First-principles data

* θ-Al2O3 (C2/m), Hf on Al's site next to a vacancy of Al, in its lowest form at each charge: r2SCAN meta-GGA (remark: not checked against measurements) minimum eigenvalue of the elastic dipole tensor P(q = -2), electron chemical potential at the VBM (positive for a defect that expands the host) -18.7 eV, intermediate principal value of the elastic dipole tensor (positive = expansive) for charge state -2, Fermi level at the VBM 14.8 eV, largest eigenvalue of the defect force-dipole tensor at charge -2, with the Fermi level at the valence band edge (positive when the defect expands the lattice) 19.7 eV
* baddeleyite-type hafnium oxide, pair made of a Cu interstitial and Sr at the Hf position (Cu_i–Sr_Hf), ground-state configuration in each charge state: r2SCAN meta-GGA (remark: not checked against measurements) minimum eigenvalue of the elastic dipole tensor P(q = +1), electron chemical potential at the VBM (positive for a defect that expands the host) 19.1 eV, intermediate principal value of the elastic dipole tensor (positive = expansive) for charge state +1, Fermi level at the VBM 24.1 eV, largest eigenvalue of the defect force-dipole tensor at charge +1, with the Fermi level at the valence band edge (positive when the defect expands the lattice) 34.1 eV
* 4H-silicon carbide (P6_3mc, hexagonal), pair made of a F interstitial and S at the C position (F_i–S_C), ground-state configuration in each charge state: DD-r²SCAN (remark: not checked against measurements) minimum eigenvalue of the elastic dipole tensor P(q = -1), electron chemical potential at the VBM (positive for a defect that expands the host) 24.3 eV, intermediate principal value of the elastic dipole tensor (positive = expansive) for charge state -1, Fermi level at the VBM 27.1 eV, largest eigenvalue of the defect force-dipole tensor at charge -1, with the Fermi level at the valence band edge (positive when the defect expands the lattice) 29.8 eV
* wurtzite GaN (P63mc), As on N's site next to Li on Ga's site, in its lowest form at each charge: DD-r²SCAN (remark: not checked against measurements) minimum eigenvalue of the elastic dipole tensor P(q = -2), electron chemical potential at the VBM (positive for a defect that expands the host) 19.9 eV, intermediate principal value of the elastic dipole tensor (positive = expansive) for charge state -2, Fermi level at the VBM 19.9 eV, largest eigenvalue of the defect force-dipole tensor at charge -2, with the Fermi level at the valence band edge (positive when the defect expands the lattice) 22.8 eV